Crystal & Symmetry & System & Functional & Result \\
\hline
Ag2HgGeTe4 & I-4 & -1.5% biaxial strain in the (001) plane & DFT-r2SCAN & unit-cell parameter a 6.325 Å; cell length c 12.81 Å; density 6.476 g/cm3; average nearest-neighbor distance 2.687 Å; shortest Ge nearest-neighbour distance 2.622 Å; first-shell Ge bond distance (max.) 2.622 Å \\
monoclinic F₈MgNbO₂V & Cm & [100] axis strained uniaxially by +1.2% & r2SCAN+rVV10 & ΔE vs. the undeformed cell 0.305 meV per atom; σ (uniaxial, tension positive) 0.556 GPa \\
pyrophyllite dehydroxylate (Al₂O₁₁Si₄) & - & [010] axis strained uniaxially by -1.5% & HSE06+D3(BJ) & wavenumber of the lowest-lying optical phonon at the Brillouin zone centre (negative if imaginary) 60.32 1/cm \\
NaAgNb6O16 & C2 & - & DFT-PBEsol & CBM effective mass 1.47 m_e \\
trigonal LiSTeY & P3m1 & - & DD-r2SCANH & calculated band-gap energy 3.09 eV \\
Pd7Cd & Fm-3m & +2.4% uniaxial strain along [110], other dimensions held & DFT-r2SCAN & average nearest-neighbor distance 2.790 Å; shortest Pd nearest-neighbour distance 2.790 Å; first-shell Pd bond distance (max.) 2.857 Å \\
La3YS6 & P3m1 & -1.5% biaxial strain in the (11-20) plane & GAM & volume 26.5 Å^3/atom \\
Zr2CB & P4mm & - & SevenNet-l3i5 (machine-learned potential) & incompressibility 204 GPa \\